Calculated properties

HSE06 gives Sc2IrNi2Pt (space group C2/m, #12) a mean density of states in a window of roughly ±0.4 eV centred on E_F of 0.618 states/eV per atom.
r2SCAN predicts that Rb2CrCl2Br2 (space group I4/mmm, #139) (nonmagnetic calculation) has a mean density of states in a window of roughly ±0.4 eV centred on E_F of 0.861 states/eV per atom.
MS-PBEl gives Zr2Ti3Ge4 (space group P21/c, #14) (8 GPa) a mean density of states in a window of roughly ±0.4 eV centred on E_F of 0.560 states/eV per atom.
r2SCAN gives La2SbSe (space group R-3m) a mean density of states in a window of roughly ±0.4 eV centred on E_F of 0.426 states/eV per atom and a relative energy E_rel (reference: P4/mmm ordering) of -13.94 meV atom⁻¹.
r²SCAN+rVV10 gives Mo3VSe8 (space group Pmm2, #25) a mean density of states in a window of roughly ±0.4 eV centred on E_F of 0.326 states/eV per atom, a Voigt–Reuss–Hill shear modulus of 32.63 GPa, a VRH-averaged elastic modulus E of 80.29 GPa and a Hill-averaged Poisson ratio of 0.231.
PBEsol predicts that Sc4TeS2 (space group Cmcm, #63) (biaxial ε_∥ = +1%, (010) plane) has a mean density of states in a window of roughly ±0.4 eV centred on E_F of 0.602 states/eV per atom, a strain energy of 1.226 meV atom⁻¹ and an average in-plane stress (tensile positive) of 1.011 GPa.
HSE06 predicts that NbMoCo (space group Cm, #8) (I4mm ordering) has a mean density of states in a window of roughly ±0.4 eV centred on E_F of 0.714 states/eV per atom.
PBEsol predicts that V2Ti2O7 (space group C2/m, #12) has a mean density of states in a window of roughly ±0.4 eV centred on E_F of 0.477 states/eV per atom, a spin polarisation in the vicinity of the Fermi level of 92.57 % and a highest spin magnetic moment among all atomic sites of 1.766 Bohr magnetons.
optB88-vdW predicts that In3Al3N2As4 (space group P3m1) has a mean density of states in a window of roughly ±0.4 eV centred on E_F of 0.108 states/eV per atom.
LDA predicts that CoNiAgAl3 (space group I4/mmm, #139) (ordering with I4/mmm symmetry, 100% of pairs unlike) has a mean density of states in a window of roughly ±0.4 eV centred on E_F of 0.504 states/eV per atom.
LDA gives Rh2Al3In3 (space group Pmc21, #26) (4 GPa) a mean density of states in a window of roughly ±0.4 eV centred on E_F of 0.355 states/eV per atom.
HISS gives YLu2Sc3Pd6 (space group Immm, #71) (+1% [001] uniaxial strain, lateral dimensions fixed) a mean density of states in a window of roughly ±0.4 eV centred on E_F of 0.479 states/eV per atom.